monoclinic HfO2 (space group P2_1/c), Rh in an interstitial position, net spin 1 μB at charge 0 and 0 μB at charge -1 by HSE (remark: one charge is never the lowest (negative U); such energies were too low in their lab check) → vertical optical ionization energy, electron to the conduction band, initial charge state -1 2.89 eV